Crystal	Symmetry	System	Theory	Remark	E_surf [J m-2]
perovskite zinc metagermanate(001) slab	#62	thickness t = 5.0 Å	HSE06 hybrid DFT	-	1.10
orthorhombic NbWMo4(100) slab	#35	thickness t = 6.3 Å	HSE06 hybrid DFT	doubtful: it includes the strain energy of another functional's geometry	3.67
tetragonal Hf4CoAg(110) slab	#123	thickness t = 6.7 Å	r2SCAN meta-GGA	doubtful: it includes the strain energy of another functional's geometry	2.07
CaAg2SiSe4	I222	(100) surface, 14.1 Å film	r2SCAN+D3(BJ)	doubtful: the cells may differ in a second way, such as a distortion that only some of them made, so their differences needn't come from the stated change	0.38
orthorhombic Ag3Sn(100) slab	#44	thickness t = 4.7 Å	r2SCAN meta-GGA	-	0.70
orthorhombic Rh6CuAl5(010) slab	#65	thickness t = 6.3 Å	HSE06 hybrid DFT	doubtful: it includes the strain energy of another functional's geometry	2.33
cubic Cr4SnS8(001) slab	#216	thickness t = 10.0 Å	TM	doubtful: it includes the strain energy of another functional's geometry	-0.52
CsKZn2As2	P-3m1	(11-20) surface, 4.2 Å film	PET-MAD-S 1.6 (machine-learned potential)	-	0.41
tetragonal Y5CuTe4(110) slab	#87	thickness t = 20.1 Å	GGA-PBEsol	-	0.64
trigonal ordered In0.75Ga0.25P0.25As0.75(11-20) slab	#156	thickness t = 8.4 Å	HISS	doubtful: it includes the strain energy of another functional's geometry	0.56
trigonal ordered Hf0.5Ti1.5CAs(11-20) slab	#156	thickness t = 8.0 Å	TM	doubtful: it includes the strain energy of another functional's geometry	2.34
hexagonal Mg4Pt2GaGe(11-20) slab	#187	thickness t = 10.9 Å	GGA-PBEsol	-	1.21
Zr3TiO8	Cmmm	(010) surface, 10.2 Å film	r2SCAN+D3(BJ)-ATM	-	1.26
hexagonal Y2PTe(11-20) slab	#194	thickness t = 6.1 Å	DFT-LDA	doubtful: it includes the strain energy of another functional's geometry	1.38
orthorhombic MgZn2S3(100) slab	#36	thickness t = 11.6 Å	PBEsol+U	doubtful: it includes the strain energy of another functional's geometry	0.47
monoclinic Cs2TlSb(010) slab	#11	thickness t = 7.1 Å	MS0	doubtful: it includes the strain energy of another functional's geometry	0.21